{"compound": "La2AuAl", "space_group": "P21/m", "system": "197Au Mössbauer spectrum", "method": "DFT (r2SCAN)", "quadrupole splitting (Au) [mm/s]": 3.71, "field gradient Vzz (Au) [×10²¹ V/m²]": 31.9, "field gradient's asymmetry (Au)": 0.77}
{"compound": "MoNb2O8", "space_group": "P1", "system": "v_Nb center, 1a site at x = 0.37, y = 0.13, z = 0.26, growth conditions giving the lowest defect formation energy", "method": "r2SCAN with HSE06 band edges", "remark": "further charges may be stable", "formation energy with Fermi level in mid gap [eV]": 5.48}
{"compound": "cubic copper(I) iodide (110)/trigonal silica(01-11)", "method": "r2SCAN+rVV10 with HSE06 band edges", "valence offset (film less substrate) [eV]": 3.79, "conduction offset (film less substrate) [eV]": -1.52}
{"compound": "GdOs2GeSi", "space_group": "I4mm", "method": "DFT (r2SCAN)", "quadrupole coupling size (Os) [MHz]": 344, "highest NQR line (Os) [MHz]": 181}
{"compound": "BaZn2B2O6", "space_group": "P212121", "system": "temperature: 300 K", "method": "DFT (r2SCAN)", "lattice thermal conductivity [W/(m K)]": 1.1, "isotopically pure lattice thermal conductivity [W/(m K)]": 1.1, "lattice thermal conductivity in 100 nm grains [W/(m K)]": 0.94, "lattice thermal diffusivity [mm²/s]": 0.48, "heat capacity weighted anharmonic linewidth percent of frequency": 3.2}
{"compound": "HgMgS2", "space_group": "Pmc21", "method": "DFT (r2SCAN)", "hole polaron mass [m_e]": 1.7}
{"compound": "Bi3AsTe6", "space_group": "R3m", "system": "holes", "method": "HSE06 + SOC", "Seebeck coefficient at 600 K (doping 1e+18 per cm³) [μV/K]": 13, "Seebeck coefficient at 600 K (doping 1e+19 per cm³) [μV/K]": 89, "Seebeck coefficient at 600 K (doping 1e+21 per cm³) [μV/K]": 56}
{"compound": "CoMn3Ti4", "space_group": "P4/mmm", "method": "DFT (r2SCAN)", "mean spins with what they induce (Co) [μB]": 0.98}
{"compound": "PdNi6Co", "space_group": "P4/mmm", "method": "r2SCAN + SOC", "magnetic anisotropy constant [MJ/m³]": -0.74, "magnetic anisotropy energy [meV per magnetic atom]": -0.059}
{"compound": "HgBiCl3", "space_group": "P-1", "method": "r2SCAN+rVV10", "quadrupole coupling size (Hg) [MHz]": 249, "highest NQR line (Hg) [MHz]": 128}
{"compound": "La2CuIrO6", "space_group": "P21/c", "method": "DFT (r2SCAN)", "sizes of spin moments (with spin-orbit coupling, Ir) [μB]": 0.39, "net spin moment (with spin-orbit coupling) [μB per formula unit]": 1.58}
{"compound": "RuNiBa2O6", "space_group": "R-3m", "method": "DFT (r2SCAN)", "Curie temperature [K]": 129, "mean field temperature [K]": 209, "Curie Weiss temperature [K]": 200, "magnon bandwidth [meV]": 98, "spin wave stiffness [meV Å²]": 54, "exchange stiffness [pJ/m]": 0.64}